| Compound | Symmetry | Theory | Enthalpy of mixing ΔH$_{mix}$ from the R3 end members GaAl$_3$O$_6$ and GaIn$_3$O$_6$ [meV per atom] |
|---|---|---|---|
| GaAl$_2$InO$_6$ | R3, rhombohedral | vdW-DF-cx | 45.20 |